Computed values

Q: What does DFT-r2SCAN give for trigonal Lu₂Sr₂O₅ in No. 164?
A: The calculated direct band gap is 3.84 eV.

Q: What does DFT-r2SCAN give for the (11-23) surface of VTcO3 in R3c?
A: The surface energy per unit area is 1.77 J/m2.